Simulation summary

r2SCAN+rVV10 run on tetragonal RbLaSi(CN2)4 (I-4, No. 82) finished: magnetic moment = 0.0 μ_B/atom